{"compound": "La2Ni3GaSi4", "space_group": "P-4m2", "method": "r2SCAN", "K_0 [GPa]": 123}
{"compound": "RbZn13", "space_group": "Fm-3c", "method": "r2SCAN", "K_0 [GPa]": 75}
{"compound": "ZrTiCSe", "space_group": "P6_3mc", "method": "r2SCAN", "K_0 [GPa]": 163}
{"compound": "TaWNi6", "space_group": "Pmm2", "method": "r2SCAN", "K_0 [GPa]": 258}
{"compound": "HfZr3As2P2", "space_group": "P3m1", "method": "r2SCAN", "K_0 [GPa]": 137}
{"compound": "MgCr6P4", "space_group": "P-6m2", "method": "r2SCAN", "K_0 [GPa]": 103}
{"compound": "MnSn2I6", "space_group": "P-31m", "method": "r2SCAN+U+rVV10", "K_0 [GPa]": 16}
{"compound": "LaZrAs", "space_group": "P4/nmm", "method": "r2SCAN+rVV10", "K_0 [GPa]": 80}
{"compound": "FeTiRuO6", "space_group": "P-31c", "method": "r2SCAN+U", "K_0 [GPa]": 195}
{"compound": "LaPd4Al8", "space_group": "I4/mmm", "method": "r2SCAN", "K_0 [GPa]": 127}
{"compound": "Y4Rh2IrCu", "space_group": "P4/mmm", "method": "r2SCAN", "K_0 [GPa]": 109}
{"compound": "C14H10N6", "space_group": "P-1", "method": "r2SCAN+rVV10", "K_0 [GPa]": 14}
{"compound": "La3RhAg2In3", "space_group": "P-62m", "method": "r2SCAN", "K_0 [GPa]": 67}
{"compound": "ZnIn2Se4", "space_group": "P-42m", "method": "r2SCAN+rVV10", "K_0 [GPa]": 43}
{"compound": "Ti2Co2Ir2ZnGa", "space_group": "P-4m2", "method": "r2SCAN", "K_0 [GPa]": 204}
{"compound": "Y2AgIn2", "space_group": "C2/m", "method": "r2SCAN", "K_0 [GPa]": 68}
{"compound": "La4SbAsTe2", "space_group": "P2/m", "method": "r2SCAN+rVV10", "K_0 [GPa]": 62}
{"compound": "TiPt2Al4", "space_group": "R-3m", "method": "r2SCAN", "K_0 [GPa]": 156}
{"compound": "Tb5CuBi3", "space_group": "P-62m", "method": "r2SCAN+rVV10", "K_0 [GPa]": 69}
{"compound": "YB2C", "space_group": "P42/mbc", "method": "r2SCAN", "K_0 [GPa]": 184}
{"compound": "Sr6Pd2Cu", "space_group": "C2/m", "method": "r2SCAN+rVV10", "K_0 [GPa]": 19}
{"compound": "C5H9LuN2O8", "space_group": "C222_1", "method": "r2SCAN+rVV10", "K_0 [GPa]": 49}
{"compound": "Ca2Y2Pt3", "space_group": "R-3m", "method": "r2SCAN", "K_0 [GPa]": 72}
{"compound": "Y2CoGa4Ge2", "space_group": "I4/mmm", "method": "r2SCAN", "K_0 [GPa]": 92}